Simulation summary

DFT-PBE predicts that a 2D sheet of monoclinic ordered Hf0.5Zr0.5Se2 (space group P2_1/m) (2L) has a CBM depth below vacuum of 5.18 eV.
DFT (LDA) predicts that the tetragonal sodium orthothiostannate (001) surface (space group P-42_1c) (13.9 Å thick film) (remark: doubtful: it includes the strain energy of another functional's geometry) has a surface energy σ of 0.46 J/m2.
DFT-PBE predicts that the (110) surface of B2 KCl (space group Pm-3m) (16.3 Å film) has a mean nearest-neighbour (NN) spacing of 3.290 Å, a slab thickness between the outermost nuclei of 13.58 Å and a shortest interatomic distance d_min of 3.258 Å.
DFT-PBEsol gives 1H-CaAlSi a cell volume per atom of 21.8 A^3/atom.